Computed values

With DFT (PBEsol), we obtain for NaBrF2 (P63/mmc) (at 8 GPa) a volume of 15.1 Å³ per atom. With DFT (PBEsol), we obtain for the La-Cu-Ga compound LaCu₂Ga₃ (P6/mmm) an electrical resistivity at 300 K of 16.3 μΩ·cm. Calculations on In4BAs2PSb2 (Cm) with r²SCAN+rVV10 yield a volume of 26.5 Å³ per atom. With DFT (PBEsol), we obtain for BaMgS2O8 (R-3) a Voigt–Reuss–Hill shear modulus of 34.90 GPa, a Hill-averaged Young's modulus of 86.48 GPa, an elastic modulus C11 of 117.0 GPa, an elastic modulus C12 of 30.76 GPa and an elastic modulus C13 of 37.49 GPa. With rSCAN, we obtain for Mg3Y3CuSi2 (P-62m) a density of states within about 0.2 eV of the Fermi energy of 0.256 states/eV per atom. With DFT (PBEsol), we obtain for PdSe2 (Pa-3) (+2.25% biaxial strain in the (001) plane) a calculated density of 7.408 g/cm^3, an average distance from each atom to its closest neighbor of 2.477 Å and a maximum first-shell Se–neighbour separation r_max of 2.621 Å. In experiments on unstrained PdSe2 (distorted pyrite-type orthorhombic, Pbca), the density is 6.77 g/cm³. With SCAN, we obtain for the Zr-Ti-W compound ZrTiW (Imma) (remark: doubtful: it includes the strain energy of another functional's geometry) a heat of formation of -0.04 eV per atom. With PBEsol+SOC, we obtain for manganese sulfide (I4̄m2) a largest local magnetic moment (spin contribution) of 3.845 Bohr magnetons and a max. abs. orbital moment on a single atom of 0.006 Bohr magnetons. As measured, MnS (α, Fm-3m) has an ordered moment of 5 μB (for Mn, 4.2 K). Calculations on the Hf-Zr compound Hf₃Zr (Cmmm) with DFT (PBEsol) yield a Poisson's ratio (Voigt–Reuss–Hill average) of 0.323, a polycrystalline longitudinal elastic wave velocity v_l of 3.670 km/s, a transverse elastic wave velocity in the polycrystal of 1.876 km/s and a θ_D^el of 224.3 K. With TASK, we obtain for BAl₃SbAs₃ (P3m1) a density of states within about 0.2 eV of the Fermi energy of 0.043 states/eV per atom. Calculations on indium aluminum phosphide (InAl₄P₅) (R3m) with r²SCAN+SOC yield an electron band mass of 0.34 m_0. With HSE06 hybrid DFT, we obtain for SrCu2 (P6/mmm) a volume of 23.1 Å³ per atom. Calculations on the Ag-Li compound Ag₉Li (P4/mmm) with SOGGA yield a heat of formation of -0.03 eV per atom. With r²SCAN+SOC, we obtain for indium gallium aluminum antimonide (InGa₂Al₃Sb₆) (P3m1) (+1% biaxial strain in the (11-20) plane) (remark: doubtful: the gap is so narrow that the bands may be crossed or inverted) a calculated E_gap of 0.12 eV. With DFT (PBEsol), we obtain for iron titanium silicide (Fe₄TiSi₃) (P4/mmm) a bulk elastic modulus of 258 GPa. With HSE06 hybrid DFT, we obtain for LaNi3Si (P4mm) (remark: doubtful: it includes the strain energy of another functional's geometry) a heat of formation of -0.53 eV per atom.